r2SCAN + spin-orbit coupling gives GeK$_{2}$O$_{6}$Rh$_{2}$ in C2/m, No. 12 a SOC-induced valence-band spin splitting of 0.00 meV, a coefficient α of the SOC-induced valence-band spin splitting of 0.00 eV Å, a spin-orbit-induced spin splitting in the conduction band of 0.00 meV and a conduction-band spin-splitting coefficient α of 0.00 eV Å.

DFT-r2SCAN predicts that OSSc$_{3}$ in Cmcm, No. 63 has an imaginary part of the interband dielectric function at 3 eV of 5.5 and an imaginary part of the interband dielectric function at 5 eV of 5.2.

DFT-r2SCAN gives Ga$_{2}$Pt$_{9}$Sn in P4/mmm, No. 123 a N(E$_{F}$) including spin-orbit coupling of 0.42 per eV per atom.

DFT-r2SCAN gives Ag$_{5}$Pt$_{7}$ in Pmm2, No. 25 a width of the photon-energy range with hyperbolic dispersion of 0.00 eV and an average imaginary part of the interband relative permittivity (800–2500 nm) of 56.

DFT-r2SCAN gives Al$_{8}$MgPd$_{6}$ in R$\bar{3}$, No. 148 an imaginary part of the interband dielectric function at 0.5 eV of 41, an imaginary part of the interband dielectric function at 0.75 eV of 24, an imaginary part of the interband dielectric function at 1 eV of 16, an imaginary part of the interband dielectric function at 1.25 eV of 13, an imaginary part of the interband dielectric function at 1.5 eV of 12 and an imaginary part of the interband dielectric function at 2 eV of 13.

r2SCAN shifted to the HSE06 gap predicts that MgN$_{4}$Sr$_{2}$W in Pmmn, No. 59 has a n$_{a}$(589 nm) of 2.34, a real part of the refractive index for E ∥ b at 589 nm of 2.40 and an index of refraction for c-polarized light (589 nm) of 2.35.

DFT-r2SCAN gives PtSnSr in C2/m, No. 12 an average QTAIM atomic volume of Sr of 20.2 Å³, an average QTAIM atomic volume of Pt of 29.3 Å³ and an average QTAIM atomic volume of Sn of 30.8 Å³.

DFT-HSE06 predicts that RbCu2UBr8 in P-1 has a theoretical minimum direct band gap of 0.23 eV.

DFT-r2SCAN gives Au$_{2}$InSrZn$_{2}$ in P$\bar{3}$m1, No. 164 a bare conduction-electron plasma energy E$_{p}$ of 6.38 eV, a lowest principal unscreened plasma frequency of 3.21 eV, a lowest plasmon energy of 10.78 eV, a −Re(ε)/Im(ε) at a wavelength of 633 nm of 0.29, a fraction of incident sunlight absorbed by an opaque specimen of 30 % and a daylight transmittance of a 10 nm film of 24 %.

r2SCAN+rVV10 predicts that GeSb3Se6 in R3 has a shortest Ge–Se distance of 2.47 Å and a shortest Sb–Se distance of 2.60 Å.

r2SCAN+rVV10 gives Cl$_{2}$CsTl in R$\bar{3}$m, No. 166 an energy separation ΔE to the next valence band of 0.94 eV.

r2SCAN+rVV10 gives NaSbSn in P6$_{3}$mc, No. 186 a number of electrons in occupied 5p states per Sb atom of 3.6 and a barycentre of the filled part of the Sb 5p band referenced to the Fermi energy of -2.95 eV.

DFT-r2SCAN gives Ge$_{2}$LaRu in Pnma, No. 62 a R(450 nm) of 45 %, a R(550 nm) of 47 %, a R(633 nm) of 51 % and a R(650 nm) of 51 %.

DFT-r2SCAN predicts that CsF$_{6}$Pu$_{2}$ in C2/m, No. 12 has a shortest Pu–F distance of 2.36 Å and a shortest Cs–F distance of 3.02 Å.

DFT-HSE06 predicts that CrIn$_{2}$S$_{4}$ in Imma, No. 74 has a theoretical VBM–CBM gap of 0.65 eV.

r2SCAN+U+rVV10 gives Br$_{8}$MnPb$_{3}$ in C222, No. 21 a saturation magnetic polarisation J$_{s}$ of 0.14 T.

DFT-r2SCAN gives LaCu3Ge in Cmcm a CIELAB lightness of 77, a CIE 1976 a* coordinate of 7, a color parameter b* of 9 and a CIELAB chroma of 12.

r2SCAN+rVV10 predicts that Ag$_{2}$CaSe$_{4}$Si in I222, No. 23 has an E$_{f}$ of -0.79 eV atom⁻¹.

DFT-r2SCAN predicts that AsGa$_{2}$Y$_{5}$ in I4/mcm, No. 140 has a number of electrons in occupied 4s states per As atom of 1.6, a barycentre of the filled part of the As 4s band referenced to the Fermi energy of -11.22 eV, a number of electrons in occupied 4p states per As atom of 4.0 and a barycentre of the filled part of the As 4p band referenced to the Fermi energy of -3.31 eV.

DFT-r2SCAN gives Nd5Co19B6 in P6/mmm a ρ × λ (worst axis) of 47.4 ×10⁻¹⁶ Ω m² and a degree of spin polarization of the current of 27 %.

DFT-r2SCAN predicts that CuPd$_{3}$Sc$_{2}$ in P$\bar{3}$m1, No. 164 has a CIELAB lightness of 71, a CIE 1976 a* coordinate of -1, a color parameter b* of 3 and a CIELAB chroma of 3.

r2SCAN+rVV10 gives C$_{2}$H$_{12}$Cl$_{4}$N$_{4}$O$_{2}$OsS$_{2}$ in P$\bar{4}$, No. 81 a pressure derivative of the band gap of -43.0 meV/GPa, a theoretical volume deformation potential of the band gap a$_{V}$ of 0.78 eV, a theoretical change in the smallest direct energy gap per unit volumetric strain of 0.68 eV, a d ln μ/d ln V of the magnetic moment μ of 0.22 and a bulk modulus of elasticity of 18.2 GPa.

DFT-r2SCAN predicts that MnNiRuSn in F$\bar{4}$3m, No. 216 has a d ln μ/d ln V of the magnetic moment μ of 0.23 and a bulk modulus of elasticity of 176 GPa.

DFT-r2SCAN predicts that Ce2Te7O17Br2 in P2/c has a principal EFG component V$_{zz}$ at the Ce site of 14.2 ×10²¹ V/m², a η$_{Q}$(Ce) of 0.58, a principal EFG component V$_{zz}$ at the Br site of -6.94 ×10²¹ V/m², a η$_{Q}$(Br) of 0.99, a magnitude of C$_{Q}$(Br) of 51.8 MHz and a highest pure quadrupole resonance frequency of bromine of 29.9 MHz.

DFT-r2SCAN gives AlPt$_{6}$Ti$_{5}$ in Cmmm, No. 65 a shortest Pt–Al distance of 2.73 Å and a shortest Ti–Pt distance of 2.75 Å.

r2SCAN+rVV10 predicts that Fr$_{2}$MnSe$_{2}$ in Ibam, No. 72 has an E$_{f}$ of -1.26 eV atom⁻¹.

DFT-r2SCAN gives Ca$_{6}$NiSr$_{2}$ in Fm$\bar{3}$m, No. 225 an E$_{f}$ of -0.01 eV atom⁻¹.

r2SCAN+rVV10 predicts that C$_{3}$HI$_{2}$NS in P2$_{1}$/c, No. 14 has an average Bader charge of C of 0.11 e, an average Bader charge of H of 0.10 e, an average Bader charge of N of -1.27 e, an average Bader charge of S of 0.34 e and an average Bader charge of I of 0.24 e.

DFT-r2SCAN gives O$_{4}$PbSn in Cmmm, No. 65 a conduction-band effective mass of 0.14 m_0.

r2SCAN+rVV10 gives Rb3Y3NpTe8 in R-3m a μ_Np of 3.27 Bohr magnetons.

r2SCAN+U gives Cu$_{2}$F$_{6}$NiTl$_{2}$ in C2/m, No. 12 an E$_{f}$ of -1.74 eV atom⁻¹.

r2SCAN+rVV10 predicts that C$_{13}$H$_{13}$N$_{4}$O$_{7}$P in P$\bar{1}$, No. 2 has an average QTAIM atomic volume of C of 10.7 Å³, an average QTAIM atomic volume of H of 5.4 Å³, an average QTAIM atomic volume of P of 3.2 Å³, an average QTAIM atomic volume of O of 15.6 Å³ and an average QTAIM atomic volume of N of 10.2 Å³.